Simulation summary

Q: What does transition-state theory on RPBE with PBEsol's prefactor give for a single Mn atom adsorbed at an A-type, square-microfaceted step of Rh(111) (remark: the same calculation in r2SCAN+rVV10 missed its lab check on barriers)?
A: The rate constant k(25 °C) per path for descent of the step by hopping is 210000 s⁻¹, the rate constant k(100 °C) per path for descent of the step by hopping is 5.2e+06 s⁻¹, the rate constant k(250 °C) per path for descent of the step by hopping is 2e+08 s⁻¹ and the rate constant k(400 °C) per path for descent of the step by hopping is 1.6e+09 s⁻¹.

Task: estimate the r2SCAN+rVV10 result for the band of the antisymmetric Si-H stretch of SiH3 bonded to Ge (2 modes per cell) at the reacting site after the step SiH4(g) → SiH3* + H* (at neighbouring atoms of two dimers in one row (bare Si and bare Ge)) on clean Si(001)-(2×1) surface (lateral cell size 2.4 nm²) (remark: not checked against measurements; the product may have lower forms).
Answer: IIR per cell (E ⊥ surface) 7.5 km/mol